The reaction O-Ni(C5H5)* + H2 → O-NiH* + CpH (co-reactant's ligand exchange; following O-H* + NiCp2 → O-Ni(C5H5)* + CpH; the grafted Ni is bonded to one O of the surface) on alpha-cristobalite SiO2 (101) surface, single silanol coverage 4.9 /nm² (cell cross-section 1.63 nm² parallel to the surface) was studied in HSE06-D3(BJ)//r²SCAN+rVV10 (remark: r2SCAN+rVV10 missed its lab check on barriers; a spin crossing wasn't calculated), where its forward reaction barrier from the adsorbed state equals 1.35 eV, its apparent activation energy (TS relative to the separated reactants) equals 1.26 eV, its activation energy of the reverse reaction starting from the adsorbed products equals 0.86 eV and its energetic span of the reaction path, desorption included (largest rise from any state to a later one) equals 1.54 eV.